First-principles data

Task: estimate the PET-OMAD-S (machine-learned potential) result for Ta4WVC6 in P3m1.
Answer: cell volume per atom 10 Å3/atom

Task: estimate the PET-OMat-S (machine-learned potential) result for Mn3Co3Ni2N2 in P-4m2.
Answer: E_form -0.1 eV/atom